DFT results

According to DFT-r2SCAN, Cl at the Σ11 symmetric tilt grain boundary of bcc W with boundary plane (113) and tilt axis [1-10] (solute at the W site with the most free volume, 1 atom per 1.00 nm²) (remark: this method missed its lab check; the solute relaxes over 1 Å off that site) has a segregation energy from a substitutional site in bulk W (negative if bound) of -2.35 eV.